First-principles data

La$_{2}$Cu$_{4}$AuSn$_{3}$ intermetallic [P-4m2, no. 115] by r2SCAN -> states at the Fermi level per eV per atom of its element (La 5d) 0.84, states at the Fermi level per eV per atom of its element (La 4f) 0.094, states at the Fermi level per eV per atom of its element (Cu 3d) 0.10, states at the Fermi level per eV per atom of its element (Au 5d) 0.078, states at the Fermi level per eV per atom of its element (Sn 5s) 0.024, states at the Fermi level per eV per atom of its element (Sn 5p) 0.39
Sr$_{2}$Pd$_{6}$GaGe (strontium palladium gallium germanide) [C2/m, no. 12] by r2SCAN -> mean Bader charge (Sr) 1.44 e, mean Bader charge (Pd) -0.57 e, mean Bader charge (Ga) 0.34 e, mean Bader charge (Ge) 0.20 e
La2CuS4 [P21/c] by HSE06 -> computed least direct gap 2.51 eV, computed band gap with spin-orbit coupling 2.49 eV
NdNiGa$_{4}$ intermetallic [Cmcm, no. 63] by r2SCAN -> mean Bader charge (Nd) 1.41 e, mean Bader charge (Ni) -0.71 e, mean Bader charge (Ga) -0.17 e
ordered Sr$_{0.5}$Ca$_{0.5}$Si$_{2}$ [I-4m2, no. 119] by r2SCAN -> plasma frequency 3.80 eV, rms Fermi velocity 6.65 ×10⁵ m/s, resistivity times mean free path 23.7 ×10⁻¹⁶ Ω m², lowest plasma frequency 2.96 eV, highest plasma frequency 4.15 eV, resistivity times mean free path along best axis 20.7 ×10⁻¹⁶ Ω m²
MgZr2Ir3 [P4/mmm] by r2SCAN -> mean Bader charge (Mg) 1.62 e, mean Bader charge (Zr) 1.76 e, mean Bader charge (Ir) -1.71 e
FeRuRhGa intermetallic [F-43m, no. 216] by r2SCAN -> reflectance (450 nm) 63 %, reflectance (550 nm) 55 %, reflectance (633 nm) 58 %, reflectance (650 nm) 58 %
Sr$_{3}$LaB$_{24}$ (strontium lanthanum boride) [Cmmm, no. 65] by r2SCAN -> mean Bader basin volume (Sr) 16.6 Å³, mean Bader basin volume (La) 19.9 Å³, mean Bader basin volume (B) 9.2 Å³
C$_{13}$H$_{10}$BrNO [P-1, no. 2] by HSE06 -> computed least direct gap 4.01 eV, computed band gap with spin-orbit coupling 3.99 eV
Cu5Zn6 [Immm] by r2SCAN -> absorption of a small sphere in water (400 to 700 nm) 25 μm²/μm³, absorption of a small sphere in water (700 to 1350 nm) 1.1 μm²/μm³
Ti$_{4}$C$_{2}$BiS [P-6m2, no. 187] by r2SCAN -> nearest neighbours (Ti–C) 2.14 Å, nearest neighbours (Ti–S) 2.52 Å, nearest neighbours (Ti–Bi) 3.03 Å
LaPdGaAl$_{2}$ intermetallic [Imm2, no. 44] by r2SCAN -> field gradient Vzz (La) 7.20 ×10²¹ V/m², field gradient's asymmetry (La) 0.10, quadrupole coupling size (La) 35.8 MHz, highest NQR line (La) 7.67 MHz, field gradient Vzz (Pd) -2.21 ×10²¹ V/m², field gradient's asymmetry (Pd) 0.52